{"compound": "GaAs", "system": "Zn substituting for Ga neighboring a missing As atom (Zn(Ga)–v(As)), -1 charge state, S = 1/2, symmetry close to Cs", "method": "r2SCAN on HSE06 geometries", "remark": "this charge is never the stable one", "spin population summed over all As atoms [electrons]": 0.35, "spin population summed over all Ga atoms [electrons]": 0.65, "spin population summed over all Zn atoms [electrons]": 0.00}